{"compound": "tetragonal RbLaTiO4", "space_group": "P4/nmm", "method": "DFT (r2SCAN)", "shear modulus [GPa]": 43.4, "modulus of elasticity [GPa]": 112, "Poisson coefficient": 0.29, "crystal density [g/cc]": 5.38, "bulk modulus B [GPa]": 84.8, "A^U": 1.3}
{"compound": "tetragonal Sr2SmCu2TaO8", "space_group": "P4/mmm", "method": "DFT (r2SCAN)", "shear modulus [GPa]": 80.5, "modulus of elasticity [GPa]": 205, "Poisson coefficient": 0.27, "crystal density [g/cc]": 7.14, "bulk modulus B [GPa]": 143, "A^U": 0.85}